Formula	System	Method	Remark	E$_{vac}$ − E$_{VBM}$ [eV]
RuNiCl6	sheet	AM05	-	6.05
WO$_{2}$ (tungsten oxide)	2D sheet	DFT (PBE)	-	6.45
CrSBr	2D sheet	DFT (PBE)	-	5.59
ordered W$_{0.5}$Mo$_{0.5}$O$_{3}$	2D sheet	r2SCAN meta-GGA	doubtful	8.95